Calculated properties

one CO2 molecule on free-standing monolayer h-BN with a 16-atom hole (four rings, fused as in pyrene) whose 10 rim atoms each carry one H, the relaxed defect's two sides differ, and one is called the upper, at the transition state for passing through / r2SCAN+rVV10 (remark: within the noise) / 5th highest harmonic wavenumber of the guest species (membrane atoms fixed) 40 1/cm / 6th highest harmonic wavenumber of the guest species (membrane atoms fixed) 29 1/cm / 7th highest harmonic wavenumber of the guest species (membrane atoms fixed) 22 1/cm / harmonic wavenumber of the guest with the sheet held still (8th highest mode, negative if imaginary) -26 cm-1 / imag. freq. along the path (fixed sheet) 52 1/cm